single Mo adatom on the Cu(111) surface whose outermost layer is one-quarter Al / r2SCAN+rVV10 (remark: this method missed its lab check on metal adatoms; the added element's arrangement is assumed) / adsorption energy from the free atom (negative if bound): -2.625 eV
a single Mo adatom on one layer of pseudomorphic Rh on Ru(0001) / RPBE (remark: the same calculation in r2SCAN+rVV10 missed its lab check on metal adatoms; the added element's arrangement is assumed) / adsorption energy from the free atom (negative if bound): -4.117 eV
single adatom of Ru on the W(110) substrate capped with one pseudomorphic Ag layer / RPBE (remark: the same calculation in r2SCAN+rVV10 missed its lab check on metal adatoms; the clean slab's structure differs between functionals; the added element's arrangement is assumed) / adsorption energy from the free atom (negative if bound): -2.460 eV
a single In adatom on Mo(110) / PBEsol (remark: the same calculation in r2SCAN+rVV10 missed its lab check on metal adatoms) / adsorption energy from the free atom (negative if bound): -3.331 eV
individual Fe atom on the (0001) surface of Co / RPBE (remark: the same calculation in r2SCAN+rVV10 missed its lab check on metal adatoms) / adsorption energy from the free atom (negative if bound): -3.428 eV